First-principles data

Task: estimate the HSE06 on r2SCAN+rVV10 geometries result for a vacuum-separated HfO2 (100) slab containing 8 cation planes and constructed from the cubic structure (space group Fm-3m) (clean slab with symmetry constraints) (remark: not checked against measurements; keeps its phase only while its symmetry is held).
Answer: surface energy (mean of both faces) 2.51 J/m^2, relative energy ΔE referenced to monoclinic P21/c bulk 735.1 meV per cation and magnitude of the vacuum potential step across the slab 0.00 eV

Task: estimate the PBEsol on r2SCAN+rVV10 geometries result for a free-standing (100) film of 7 cation layers cut from tetragonal (P42/nmc) ZrO2 (indexed on a 3.6 × 3.6 × 5.2 Å cell, bare) (remark: not checked against measurements).
Answer: surface energy (mean of both faces) 1.39 J/m^2, relative energy ΔE referenced to monoclinic P21/c bulk 541.9 meV per cation, relative energy of the parent bulk polymorph, referenced to bulk monoclinic P21/c 78.7 meV per cation and magnitude of the vacuum potential step across the slab 0.01 eV

Q: What does HSE06 on r2SCAN+rVV10 geometries give for a freestanding (001)-oriented tetragonal Hf0.5Zr0.5O2 (P42/nmc) thin film with a thickness of 3 cation layers (indexing cell: 3.6 × 3.6 × 5.2 Å, cation order: alternating Hf/Zr planes, adsorbates: none) (remark: not checked against measurements)?
A: The surface energy (mean of both faces) is 1.25 J/m^2, the relative energy ΔE referenced to monoclinic P21/c bulk is 793.5 meV per cation, the relative energy of the parent bulk polymorph, referenced to bulk monoclinic P21/c is 124.3 meV per cation and the magnitude of the vacuum potential step across the slab is 0.01 eV.